PBEsol+D3(BJ) gives the (111) surface of Cs2SnI6 in Fm-3m (6.7 Å film) a calculated Eg of 0.56 eV.
PET-OMat-S (machine-learned potential) predicts that the (100) surface of AgCuSn in I4/mmm (4.1 Å film) has a surface energy of 0.71 J/m².
PBE+D3(BJ) predicts that the Ga_{Si} defect in ZnAl₂SiO₆ in P3̄m1 (1 in 4) has a substitution energy E_sub of 1.18 eV.
r²SCAN gives a (001) film of VNi₂ (about 8 Å thick, with Pt for the outermost Ni) an electron work function of 5.15 eV.
PET-OMAD-S (machine-learned potential) gives the (1 0 0) Li₂Au₅ surface in C2/m (14.0 Å film) a surface energy of 0.88 J/m².
LDA predicts that the N_{C} defect (site 2 of 2) in C in R3̄m (1 in 64) (remark: doubtful: it includes the strain energy of another functional's geometry) has a substitution energy E_sub of 0.15 eV.
HSE06@PBE gives a sheet of PbSn2O3 in P21/m (2 layers) a calculated Eg (direct) of 2.932 eV.
GGA-PBEsol predicts that CuGaSSe in Cc has a minimum interatomic distance of 2.257 Å.
PET-OMat-S (machine-learned potential) predicts that ordered VCoSn₀.₂₅Si₀.₇₅ in P4̄3m has a K0 of 174 GPa.
GGA-PBE gives the (0 1 0) ordered Sn₀.₅Ge₀.₅O₂ surface in Cmmm (13.3 Å film) a calculated Eg (direct) of 0.886 eV.
LDA predicts that the (110) surface of rock-salt InN in Fm-3m (11.5 Å film) has an electron work function of 4.76 eV.
GGA-PBEsol predicts that Y substituting for Sr in Sr2HfZrO6 in I4/m (1 in 6) has a unit-cell edge length a of 5.695 Å, a lattice constant c of 8.290 Å, a mean distance between the dopant and its 8 nearest neighbours of 2.599 Å and a volumetric strain based on volume per atom of -1.073 %.